First-principles data

formula	theory	closest atomic contact across the interface [Å]	interface dipole [eV]
hexagonal TiB₂(0001) grown on hexagonal AlN(101̄0), coincidence cell 3	r2SCAN+rVV10	2.06	1.33
TiSi₂(111) [Fddd] grown on trirutile ZnSb₂O₆(100)	r2SCAN+rVV10	1.62	-1.51